With r2SCAN+rVV10, we obtain for a surface O atom (bonded to 4 Hf; 2.2 Å below the surface's top heavy atom; one of 6 alike) of clean m-HfO2(-111) a smallest bonded O–Hf distance of 2.10 angstrom and a longest O–Hf bond of 2.33 angstrom.